Calculated properties

transition-state theory with Eckart tunneling on CCSD(T)//ωB97X-D3(BJ) gives the gas-phase proton-transfer reaction SiHF3 + H2 → SiH2F2 + HF (remark: the same calculation in ωB97M-V missed its lab check on rates) a log10 of the rate constant in cm³ molecule⁻¹ s⁻¹ (100 °C, high-pressure limit) of -49.2, a log10 of the rate constant in cm³ molecule⁻¹ s⁻¹ (200 °C, high-pressure limit) of -41.2, a log10 of the rate constant in cm³ molecule⁻¹ s⁻¹ (300 °C, high-pressure limit) of -36.0 and a log10 of the rate constant in cm³ molecule⁻¹ s⁻¹ (400 °C, high-pressure limit) of -32.3.
transition-state theory with Eckart tunneling on ωB97M-V//ωB97X-D3(BJ) gives the gas-phase reaction Mo(N(CH3)2)4 + C6H5OH → Mo(OC6H5)(N(CH3)2)3 + HN(CH3)2 (second reactant: a molecular model of a phenolic hydroxyl; surface modeled: an oxidised carbon mask, or a resist) (remark: not checked against measurements; overstated, as the saddle lies below the reactants) a log10 of the rate constant in cm³ molecule⁻¹ s⁻¹ (100 °C, high-pressure limit) of -14.1, a log10 of the rate constant in cm³ molecule⁻¹ s⁻¹ (200 °C, high-pressure limit) of -14.4, a log10 of the rate constant in cm³ molecule⁻¹ s⁻¹ (300 °C, high-pressure limit) of -14.6 and a log10 of the rate constant in cm³ molecule⁻¹ s⁻¹ (400 °C, high-pressure limit) of -14.8.
transition-state theory with Eckart tunneling on PBE0-D3(BJ)//ωB97X-D3(BJ) predicts that the gas-phase abstraction Rh(MeCp)(chd) + Cl → Rh(cyclo[CH2CHCHCHCHCH])(MeCp) + HCl (chd: 1,3-cyclohexadiene) (remark: not checked against measurements; in ωB97M-V at 300 °C it's limited by collisions, so only an upper bound; overstated, as the saddle lies below the reactants) has a log10 of the rate constant in cm³ molecule⁻¹ s⁻¹ (100 °C, high-pressure limit) of -9.4, a log10 of the rate constant in cm³ molecule⁻¹ s⁻¹ (200 °C, high-pressure limit) of -9.4, a log10 of the rate constant in cm³ molecule⁻¹ s⁻¹ (300 °C, high-pressure limit) of -9.3 and a log10 of the rate constant in cm³ molecule⁻¹ s⁻¹ (400 °C, high-pressure limit) of -9.3.
transition-state theory with Eckart tunneling on CCSD(T)//ωB97X-D3(BJ) gives the gas-phase proton-transfer reaction Mo(NH2)F5 + NH3 → Mo(NH2)2F4 + HF (remark: the same calculation in ωB97M-V missed its lab check on rates; its basis overbinds saddles with such heavy atoms, so the barrier is probably too low) a log10 of the rate constant in cm³ molecule⁻¹ s⁻¹ (100 °C, high-pressure limit) of -19.3, a log10 of the rate constant in cm³ molecule⁻¹ s⁻¹ (200 °C, high-pressure limit) of -18.3, a log10 of the rate constant in cm³ molecule⁻¹ s⁻¹ (300 °C, high-pressure limit) of -17.5 and a log10 of the rate constant in cm³ molecule⁻¹ s⁻¹ (400 °C, high-pressure limit) of -17.0.
transition-state theory with Eckart tunneling on CCSD(T)//ωB97X-D3(BJ) predicts that the gas-phase formation of WH4Cl and SiH3Cl from WH3Cl2 and SiH4 via ligand exchange (remark: not checked against measurements; strong spin-orbit coupling is left out; its basis overbinds saddles with such heavy atoms, so the barrier is probably too low) has a log10 of the rate constant in cm³ molecule⁻¹ s⁻¹ (100 °C, high-pressure limit) of -23.4, a log10 of the rate constant in cm³ molecule⁻¹ s⁻¹ (200 °C, high-pressure limit) of -21.3, a log10 of the rate constant in cm³ molecule⁻¹ s⁻¹ (300 °C, high-pressure limit) of -19.8 and a log10 of the rate constant in cm³ molecule⁻¹ s⁻¹ (400 °C, high-pressure limit) of -18.8.
transition-state theory with Eckart tunneling on PW6B95-D3(BJ)//ωB97X-D3(BJ) gives the gas-phase protolysis MoHCp(CO)3 + N2H4 → Mo(NH2NH)Cp(CO)3 + H2 (remark: the same calculation in ωB97M-V missed its lab check on rates; part of the path wasn't followed, so the barrier may be higher) a log10 of the rate constant in cm³ molecule⁻¹ s⁻¹ (100 °C, high-pressure limit) of -47.4, a log10 of the rate constant in cm³ molecule⁻¹ s⁻¹ (200 °C, high-pressure limit) of -40.3, a log10 of the rate constant in cm³ molecule⁻¹ s⁻¹ (300 °C, high-pressure limit) of -35.7 and a log10 of the rate constant in cm³ molecule⁻¹ s⁻¹ (400 °C, high-pressure limit) of -32.3.
transition-state theory with Eckart tunneling on PW6B95-D3(BJ)//ωB97X-D3(BJ) gives the gas-phase formation of WHF5 and GeH3F from WF6 and GeH4 via ligand exchange (remark: not checked against measurements) a log10 of the rate constant in cm³ molecule⁻¹ s⁻¹ (100 °C, high-pressure limit) of -31.4, a log10 of the rate constant in cm³ molecule⁻¹ s⁻¹ (200 °C, high-pressure limit) of -27.4, a log10 of the rate constant in cm³ molecule⁻¹ s⁻¹ (300 °C, high-pressure limit) of -24.8 and a log10 of the rate constant in cm³ molecule⁻¹ s⁻¹ (400 °C, high-pressure limit) of -23.0.
transition-state theory with Eckart tunneling on r²SCAN-D4//ωB97X-D3(BJ) gives the gas-phase abstraction TaH3Cp2 + NH2 → TaH2Cp2 + NH3 (remark: not checked against measurements; overstated, as the saddle lies below the reactants; strong spin-orbit coupling is left out) a log10 of the rate constant in cm³ molecule⁻¹ s⁻¹ (100 °C, high-pressure limit) of -10.6, a log10 of the rate constant in cm³ molecule⁻¹ s⁻¹ (200 °C, high-pressure limit) of -11.0, a log10 of the rate constant in cm³ molecule⁻¹ s⁻¹ (300 °C, high-pressure limit) of -11.3 and a log10 of the rate constant in cm³ molecule⁻¹ s⁻¹ (400 °C, high-pressure limit) of -11.4.
transition-state theory with Eckart tunneling on PBE0-D3(BJ)//ωB97X-D3(BJ) predicts that the gas-phase proton-transfer reaction Ga(CH3)I2 + HI → GaI3 + CH4 (remark: the same calculation in ωB97M-V missed its lab check on rates) has a log10 of the rate constant in cm³ molecule⁻¹ s⁻¹ (100 °C, high-pressure limit) of -19.1, a log10 of the rate constant in cm³ molecule⁻¹ s⁻¹ (200 °C, high-pressure limit) of -18.0, a log10 of the rate constant in cm³ molecule⁻¹ s⁻¹ (300 °C, high-pressure limit) of -17.3 and a log10 of the rate constant in cm³ molecule⁻¹ s⁻¹ (400 °C, high-pressure limit) of -16.8.
transition-state theory with Eckart tunneling on ωB97M-V//ωB97X-D3(BJ) predicts that the gas-phase proton-transfer reaction GeH4 + CH3SH → GeH3SCH3 + H2 (remark: this method missed its lab check on rates) has a log10 of the rate constant in cm³ molecule⁻¹ s⁻¹ (100 °C, high-pressure limit) of -42.5, a log10 of the rate constant in cm³ molecule⁻¹ s⁻¹ (200 °C, high-pressure limit) of -36.5, a log10 of the rate constant in cm³ molecule⁻¹ s⁻¹ (300 °C, high-pressure limit) of -32.4 and a log10 of the rate constant in cm³ molecule⁻¹ s⁻¹ (400 °C, high-pressure limit) of -29.4.
transition-state theory with Eckart tunneling on PW6B95-D3(BJ)//ωB97X-D3(BJ) gives the gas-phase reaction Ru(dmpd)2 + SiH(NH2)3 → RuH(dmpd) + Si(NH2)3(CH(C(CH2)(CH3))2) (second reactant: a molecular model of a hydride on nitride; surface modeled: silicon nitride; dmpd: 2,4-dimethylpentadienyl) (remark: not checked against measurements; another of the model's groups binds in the highest saddle, which may lie too low) a log10 of the rate constant in cm³ molecule⁻¹ s⁻¹ (100 °C, high-pressure limit) of -40.6, a log10 of the rate constant in cm³ molecule⁻¹ s⁻¹ (200 °C, high-pressure limit) of -33.7, a log10 of the rate constant in cm³ molecule⁻¹ s⁻¹ (300 °C, high-pressure limit) of -30.3 and a log10 of the rate constant in cm³ molecule⁻¹ s⁻¹ (400 °C, high-pressure limit) of -28.1.
transition-state theory with Eckart tunneling on ωB97M-V//ωB97X-D3(BJ) gives the gas-phase protolysis IrF6 + PH3 → Ir(PH2)F5 + HF (remark: this method missed its lab check on rates; needs a change of spin, so may be far slower; a path in another spin may be far faster; strong spin-orbit coupling is left out) a log10 of the rate constant in cm³ molecule⁻¹ s⁻¹ (100 °C, quartet path, high-pressure limit) of -12.4, a log10 of the rate constant in cm³ molecule⁻¹ s⁻¹ (200 °C, quartet path, high-pressure limit) of -12.0, a log10 of the rate constant in cm³ molecule⁻¹ s⁻¹ (300 °C, quartet path, high-pressure limit) of -11.7 and a log10 of the rate constant in cm³ molecule⁻¹ s⁻¹ (400 °C, quartet path, high-pressure limit) of -11.5.